Simulation summary

- pristine palladium (111) substrate, N atom (bonded to 2 C and Hf; one of 2 alike) of intact adsorbed Hf(NMe2)4, coverage 0.95 per nm²: r2SCAN+rVV10 nitrogen–carbon bond length 1.45 angstrom, nitrogen–hafnium bond length 2.04 angstrom, vertical distance above the highest heavy atom of the adsorbate-free surface 3.6 angstrom
- amorphous Al<sub>2</sub>O<sub>3</sub> with 7.2 OH groups/nm², N atom (bonded to 2 C and Si, and to Al of the surface) of intact adsorbed SiH2(NEt2)2, coverage 0.45 per nm²: r2SCAN+rVV10 (remark: one small patch, and a learned potential made the glass; the surface is metastable, as it has a lower form) nitrogen–carbon bond length 1.51 angstrom, nitrogen–silicon bond length 1.82 angstrom, N(adsorbate)-Al(surface) bond distance 2.10 angstrom, vertical distance above the highest heavy atom of the adsorbate-free surface 0.2 angstrom
- clean hexagonal La<sub>2</sub>O<sub>3</sub>(0001), N atom (bonded to 2 C, and to La of the surface) of intact adsorbed pyridine, coverage 0.83 per nm²: r2SCAN+rVV10 nitrogen–carbon bond length 1.34 angstrom, N(adsorbate)-La(surface) bond distance 2.85 angstrom, vertical distance above the highest heavy atom of the adsorbate-free surface 2.1 angstrom